DFT results

When gaseous ZnF(NH2)⁺ (doublet, cation of: amidofluorozinc) is calculated with ωB97X-D3(BJ), the zero-point energy is 0.708 eV, the lowest harmonic wavenumber is 127 cm-1 and the highest harmonic wavenumber is 3527 cm-1. We ran ωB97X-D3(BJ) on gaseous HfCl3(OH) (name: trichloro(hydroxo)hafnium) and found that its zero-point energy is 0.436 eV, its lowest harmonic wavenumber is 98 cm-1 and its highest harmonic wavenumber is 4013 cm-1. When gaseous NiHBr⁺ (doublet, rearranged, cation of: bromohydridonickel) is calculated with ωB97X-D3(BJ), the zero-point energy is 0.206 eV. When gaseous ClO2⁻ (singlet, anion of: chlorine dioxide) is calculated with ωB97X-D3(BJ), the zero-point energy is 0.135 eV. We ran ωB97X-D3(BJ) on gaseous IrHCl2⁻ (doublet, anion of: dichlorohydridoiridium) and found that its zero-point energy is 0.237 eV. When gaseous GeH(NMe2)2⁺ (singlet, cation of: bis(dimethylamido)hydridogermanium) is calculated with ωB97X-D3(BJ), the zero-point energy is 4.770 eV. We ran ωB97X-D3(BJ) on gaseous SnH3(CF3) (name: trihydrido(trifluoromethyl)tin) and found that its zero-point energy is 0.933 eV, its lowest harmonic wavenumber is 88 cm-1 and its highest harmonic wavenumber is 2021 cm-1. We ran ωB97X-D3(BJ) on gaseous SiMe(SiH3)⁻ (doublet, anion of: methyl(silyl)silicon) and found that its zero-point energy is 1.626 eV. When gaseous GaEt2⁺ (singlet, cation of: diethylgallium) is calculated with ωB97X-D3(BJ), the zero-point energy is 3.561 eV. We ran ωB97X-D3(BJ) on gaseous VO(OiPr)3⁻ (doublet, anion of: triisopropoxooxovanadium) and found that its zero-point energy is 8.105 eV. We ran ωB97X-D3(BJ) on gaseous MoOCl3⁻ (triplet, anion of: trichlorooxomolybdenum) and found that its zero-point energy is 0.171 eV, its lowest harmonic wavenumber is 70 cm-1 and its highest harmonic wavenumber is 1032 cm-1. When gaseous ZnMe(OMe) (name: methoxo(methyl)zinc) is calculated with ωB97X-D3(BJ), the zero-point energy is 2.098 eV. We ran ωB97X-D3(BJ) on gaseous ZrCpF2 (name: (cyclopentadienyl)difluorozirconium) and found that its zero-point energy is 2.405 eV. When gaseous RhHCl (name: chlorohydridorhodium) is calculated with ωB97X-D3(BJ), the zero-point energy is 0.201 eV. When gaseous IrCp(OH2) (name: aqua(cyclopentadienyl)iridium) is calculated with ωB97X-D3(BJ) (remark: a ground state's spin is unsure), the zero-point energy is 2.954 eV. We ran ωB97X-D3(BJ) on gaseous ZnEt2(OH2)⁺ (doublet, cation of: aquadiethylzinc) and found that its zero-point energy is 4.124 eV. We ran ωB97X-D3(BJ) on gaseous Zn(SMe)2⁺ (doublet, cation of: bis(methanethiolato)zinc) and found that its zero-point energy is 2.115 eV. When gaseous SiF3(NCO) (name: trifluoro(isocyanato)silane) is calculated with ωB97X-D3(BJ), the zero-point energy is 0.651 eV, the lowest harmonic wavenumber is 23 cm-1 and the highest harmonic wavenumber is 2416 cm-1. When gaseous GeH2(NMe2)⁻ (singlet, anion of: (dimethylamido)dihydridogermanium) is calculated with ωB97X-D3(BJ), the zero-point energy is 2.571 eV. We ran ωB97X-D3(BJ) on gaseous GeMe3 (name: trimethylgermanium) and found that its zero-point energy is 2.973 eV. We ran ωB97X-D3(BJ) on gaseous Ru(allyl)I(CO) (name: (allyl)(carbonyl)iodoruthenium) and found that its zero-point energy is 2.216 eV. We ran ωB97X-D3(BJ) on gaseous MoHF⁺ (quartet, cation of: fluorohydridomolybdenum) and found that its zero-point energy is 0.210 eV. When gaseous As(OMe)2⁺ (singlet, cation of: dimethoxoarsenic) is calculated with ωB97X-D3(BJ), the zero-point energy is 2.323 eV. When gaseous [(CuH)2]⁻ (doublet, anion of: copper monohydride dimer) is calculated with ωB97X-D3(BJ), the zero-point energy is 0.333 eV. We ran ωB97X-D3(BJ) on gaseous Ir(dmae)⁺ (doublet, cation of: (2-dimethylaminoethoxo)iridium) and found that its zero-point energy is 4.021 eV. When gaseous LuOF (name: fluorooxolutetium) is calculated with ωB97X-D3(BJ), the zero-point energy is 0.098 eV. We ran ωB97X-D3(BJ) on gaseous LaFCl2⁺ (doublet, cation of: dichlorofluorolanthanum) and found that its zero-point energy is 0.096 eV. When gaseous Si(OMe)3(OtBu) (name: (tert-butoxy)trimethoxysilane) is calculated with ωB97X-D3(BJ), the zero-point energy is 7.004 eV. We ran ωB97X-D3(BJ) on gaseous SiH(OMe)⁺ (doublet, cation of: hydrido(methoxo)silicon) and found that its zero-point energy is 1.339 eV, its lowest harmonic wavenumber is 80 cm-1 and its highest harmonic wavenumber is 3222 cm-1. We ran ωB97X-D3(BJ) on gaseous SnH (name: tin monohydride) and found that its zero-point energy is 0.109 eV and its harmonic wavenumber is 1759 cm-1. When gaseous SO2I2⁻ (doublet, anion of: diiododioxosulfur) is calculated with ωB97X-D3(BJ), the zero-point energy is 0.255 eV, the lowest harmonic wavenumber is 43 cm-1 and the highest harmonic wavenumber is 1356 cm-1. When gaseous In(NH2)3⁻ (doublet, anion of: triamidoindium) is calculated with ωB97X-D3(BJ), the zero-point energy is 1.984 eV.